DFT results

Within DFT-PBEsol, an iron substitutional on iridium (FeIr) (next to 6 Ir, 2 Ru and 5 Si) in Ir3RuSi2 [Pmc2_1] (1 in 12) is found to have an electronic DOS in a window of about ±0.4 eV centered on the Fermi energy of 0.597 states/eV per atom, a spin polarization near E_F of -7.50 %, a total magnetic moment per cell of 1.303 μ_B and a largest on-site spin moment of 1.218 μ_B.
LaAu2Ag2 [I4/mmm] was studied in DFT (LDA), where its electronic DOS in a window of about ±0.2 eV centered on the Fermi energy equals 0.423 states/eV per atom.
Within PET-MAD-S 1.6 (machine-learned potential), AlCu4Ti [Cmmm] is found to have an arithmetic mean of the Voigt and Reuss shear moduli of 54.44 GPa, an aggregate Young's modulus Y (VRH) of 144.6 GPa, a Poisson's ratio ν_H in the Hill approximation of 0.328, a speed of sound (longitudinal, polycrystalline) of 5.442 km/s, a v_t (polycrystal) of 2.752 km/s and a Debye temperature derived from elastic moduli of 394.0 K.
Within DFT-PBEsol, Pt8Ta(001) [I4/mmm] (7.8 Å film) is found to have an electronic DOS in a window of about ±0.2 eV centered on the Fermi energy of 1.055 states/eV per atom.
Within PET-OMAD-S (machine-learned potential), a neutral N vacancy (site 2 of 4) in Hf3Zr2CN4 [R3m] (30-atom cell, from the pure elements) is found to have a formation energy of 3.41 eV.
A neutral vacant niobium site (VNb) (site 3 of 5) in Nb5TaAs2P4 [Cm] (36-atom cell, from the pure elements) was studied in SevenNet-l3i5 (machine-learned potential), where its formation energy equals 3.07 eV.
A neutral Sb-on-Sn antisite in BaAu2SnSb [I-4m2] (25-atom cell, from the pure elements) was studied in optB88-vdW (remark: doubtful: it includes the strain energy of another functional's geometry), where its formation energy equals 0.12 eV.
Within DFT (r2SCAN), Be2Si2AsP3 [Pm] (remark: doubtful: the gap is so narrow that the bands may be inverted) is found to have a hole effective mass (harmonic mean over directions) of 0.418 m₀.